Within r2SCAN, GaAg2BSe4 (space group Ama2, orthorhombic) (remark: doubtful: it includes the strain energy of another functional's geometry) is found to have an energy relative to the I-4 order of 74.92 meV/atom.
ordered ZnSe0.25S0.25Te0.5 (space group Aem2, orthorhombic) was studied in PBEsol+D3 (remark: doubtful: it includes the strain energy of another functional's geometry), where its energy relative to the I-4 order equals 1.253 meV/atom.
Within r2SCANh, SnGaLiSe4 (space group Aem2, orthorhombic) (remark: doubtful: it includes the strain energy of another functional's geometry) is found to have an energy relative to the I-4 order of 51.58 meV/atom.
Cd2GeSe4 (space group Fmm2) was studied in r2SCAN, where its energy relative to the I-4 order equals 0.331 meV/atom.
Within PBEsol+D3(BJ), PbSnBeMgAs4 (space group P1, triclinic) (remark: doubtful: it includes the strain energy of another functional's geometry) is found to have an energy relative to the I-4 order of -5.577 meV/atom.
Within mBEEF, GaHg2CuSe4 (space group Fmm2, orthorhombic) (remark: doubtful: it includes the strain energy of another functional's geometry) is found to have an energy relative to the I-4 order of 11.76 meV/atom.
In2AgNaSe4 (space group Fmm2, orthorhombic) was studied in r2SCAN (remark: doubtful: it includes the strain energy of another functional's geometry), where its energy relative to the I-4 order equals 13.91 meV/atom.
Within CAM-B3LYP, ordered Si0.5Ge0.5S2 (space group P2221, orthorhombic) (remark: doubtful: it includes the strain energy of another functional's geometry) is found to have an energy relative to the I-4 order of 2.786 meV/atom.
AlScAgLiSe4 (space group Aem2, orthorhombic) was studied in r2SCAN, where its energy relative to the I-4 order equals 55.17 meV/atom.
Within PBEsol, ordered CuSn0.5Si0.5P2 (space group Ama2, orthorhombic) is found to have an energy relative to the I-4 order of 8.879 meV/atom.
Within PET-OMAD-S (machine-learned potential), ordered Sn0.25Ge0.5Si0.25C (space group I-42m, tetragonal) is found to have an energy relative to the I-4 order of -13.27 meV/atom.
Within revM06, In2LiAgTe4 (space group Fmm2, orthorhombic) (remark: doubtful: it includes the strain energy of another functional's geometry) is found to have an energy relative to the I-4 order of 10.80 meV/atom.
GaAg2ScS4 (space group P1, triclinic) was studied in PBEsol, where its energy relative to the I-4 order equals -0.492 meV/atom.
Within HSE06, ordered BeGe0.5Si0.5As2 (space group Ama2, orthorhombic) is found to have an energy relative to the I-4 order of 36.58 meV/atom.
Within PBEsol, InCu2BSe4 (space group Aem2, orthorhombic) (remark: doubtful: it relaxed to a cell whose proportions differ from the given one's by over 8%) is found to have an energy relative to the I-4 order of 28.87 meV/atom.
CdHgZn2S4 (space group Fmm2) was studied in LDA (remark: doubtful: it includes the strain energy of another functional's geometry), where its energy relative to the I-4 order equals 10.39 meV/atom.